r2SCAN run on barium antimonate in P-31m finished: ρ = 5.56 g/cm³, cohesive energy of the solid = 4.76 eV atom⁻¹
r2SCAN run on Co3MnCa2Si4 in C222 finished: ρ = 4.62 g/cm³, signed distance to the hull of all other phases (positive above) = 42 meV atom⁻¹, cohesive energy of the solid = 4.52 eV atom⁻¹, electronic density of states at the Fermi level N(EF) = 0.39 per eV per atom